Simulation summary

| Compound | Space group | System | Theory | Remark | Result | experiment |
|---|---|---|---|---|---|---|
| ordered InP0.5Sb0.5 (010) surface | #11 | film thickness 11.0 Å | r²SCAN | - | γ_surf 0.40 J/m² | - |
| ordered Ga0.375Al0.625As | #8 | neutral Ga interstitial (Ga_i), simulation box of 64 atoms | r²SCAN | - | max. displacement of host atoms 0.159 angstrom | - |
| Cs4TeHI (100) surface | #107 | film thickness 11.3 Å | r²SCAN | - | ionisation energy 2.72 eV | - |
| CoCuAgAl2 | #63 | - | WC | - | DOS within ~0.4 eV of E_F 0.754 states/eV per atom; spin polarization near the Fermi level -52.97 %; highest spin magnetic moment among all atomic sites 1.650 Bohr magnetons | - |
| ScAsSe | Pnma | (001) surface, 13.6 Å film | LDA | - | ionisation energy 4.94 eV | - |
| YAlN2 | #33 | - | r²SCAN | - | E_f -1.62 eV/atom | - |
| ordered Cs1.5Rb0.5GeCl3Br | #38 | - | LDA | - | calculated band gap E_g 1.61 eV | - |
| BaSrRhO3 | #12 | - | GGA-PBEsol | - | θ_D from elastic constants 393.6 K | - |
| LuFe4Al8 | I4/mmm | neutral C interstitial, 26-atom cell | optB88-vdW | - | DOS within ~0.4 eV of E_F 0.547 states/eV per atom; spin polarization near the Fermi level -20.57 %; total spin moment m_s of the cell 8.252 Bohr magnetons; highest spin magnetic moment among all atomic sites 1.316 Bohr magnetons | - |
| La3LuO6 | #8 | - | GGA-PBEsol | - | volume per atom 15.2 Å^3/atom | - |
| Ga7P2As3Sb2 | #160 | - | HSE | - | calculated width of the largest electronic gap close to E_F 0.422 eV; calculated gap between the highest occupied and lowest unoccupied levels 0.422 eV | - |
| Rb2LiAlH6 (110) surface | #225 | film thickness 5.6 Å | HSE | - | calculated band gap E_g 3.09 eV | - |
| ordered Hf0.75Zr0.25S1.25Se0.75 | #156 | neutral S-on-Se antisite defect (S_Se) (site 3 of 3), simulation box of 36 atoms | HSE06+D3(BJ) | - | calculated width of the largest electronic gap close to E_F 1.000 eV; calculated gap between the highest occupied and lowest unoccupied levels 1.000 eV | - |
| Y2RuAgC | #123 | Cu-on-Ag substitution (Cu_Ag), 1 out of 6 | r²SCAN+SOC | doubtful: it includes the strain energy of another functional's geometry | substitution energy 0.44 eV | - |
| Sc3Se2S | Immm | (001) surface, 22.8 Å film | GGA-PBEsol | - | DOS within ~0.2 eV of E_F 0.511 states/eV per atom | - |
| YRh2PdGa4 | R-3m | (11-20) surface, 6.3 Å film | r²SCAN | - | vacuum work function 4.34 eV | - |
| LiCrBr4 | #10 | free-standing 2D crystal, 1-layer-thick film | TASK | - | net magnetization 0.50 Bohr magnetons per atom | - |
| LaZnPO | #129 | - | HSE | - | volume per atom 18.2 Å^3/atom | - |
| Rb2RhCo2S4 (110) surface | #69 | film thickness 9.8 Å | LDA | - | electron affinity (EA) 3.34 eV | - |
| MgSc5Ir4 | P4/mmm | (101) surface, 12.3 Å film | r²SCAN | - | vacuum work function 3.71 eV | - |
| KNaEuNbO5 | #129 | - | HSEsol | - | net magnetization 0.67 Bohr magnetons per atom | - |
| Ba2Sc2O5 | Pbam | Cs substituting for Ba, 1 in 8 | HSE | doubtful: it includes the strain energy of another functional's geometry | substitution energy 5.25 eV | - |
| Ta8Al | #139 | neutral Ta-site vacancy (V_Ta) (next to 1 Al and 13 Ta), Al-rich limit, 27-atom supercell | r²SCAN | - | E_form 2.99 eV | - |
| Zr2Pt2Ga | C2/c | (100) surface, 4.4 Å film | LDA | - | DOS within ~0.2 eV of E_F 0.726 states/eV per atom | - |
| HfFe4Ge6 (100) surface | #121 | film thickness 9.1 Å | LDA | - | highest spin magnetic moment among all atomic sites 2.152 Bohr magnetons | - |
| tricopper silicide | - | (0001) thin film, roughly 8 angstroms thick | GGA-PBEsol | doubtful: the k-mesh, or the interpolation on it, may be too coarse | vacuum work function 4.86 eV | - |
| NiCu4 (110) surface | #87 | film thickness 4.0 Å | LDA | - | vacuum work function 4.85 eV | - |
| NaCl-type uranium antimonide | - | - | LDA | - | DOS within ~0.2 eV of E_F 4.047 states/eV per atom; average electron speed at the Fermi level 0.881 10⁵ m/s; spin polarization near the Fermi level 83.86 %; highest spin magnetic moment among all atomic sites 2.145 Bohr magnetons | ordered moment = 2.73 μB (for U) |
| Fr2MoOCl5 (100) surface | #107 | film thickness 3.6 Å | r²SCAN | - | net magnetization 0.11 Bohr magnetons per atom | - |
| ordered MgZn0.5Cd0.5LaIn | #115 | - | PET-MAD-S 1.6 (machine-learned potential) | - | mixing energy relative to MgLaZnIn and MgLaCdIn in the F-43m structure 0.273 meV per atom | - |
| Pt3SeS5 | #8 | free-standing 2D crystal, 2-layer stack | r²SCAN+D3(BJ) | doubtful | ionisation energy 5.62 eV | - |
| VMoF6 | #123 | - | MS1 | - | DOS within ~0.4 eV of E_F 0.429 states/eV per atom; spin polarization near the Fermi level 100 %; highest spin magnetic moment among all atomic sites 2.361 Bohr magnetons | - |